{"formula": "NaLaGa4S8", "sg": "No. 70", "case": "Zr at the La position, 8a site at (0.12, 0.12, 0.12)", "xc": "r2SCAN with HSE06 band edges", "emission FWHM at 300 K for hole capture in charge state 0 [eV]": 0.32}
{"formula": "BaGe4O9", "sg": "No. 150", "case": "vacant Ge site, Wyckoff position 6g (0.15, 0.66, 0.59)", "xc": "r2SCAN with HSE06 band edges", "E_ZPL (electron capture, initial charge -1) [eV]": 2.66, "lattice relaxation energy for electron capture by the -1 charge state [eV]": 2.23, "mean phonon energy ħω for electron capture at q = -1 [meV]": 80, "classical barrier for nonradiative electron capture in the -1 charge state [eV]": 0.02}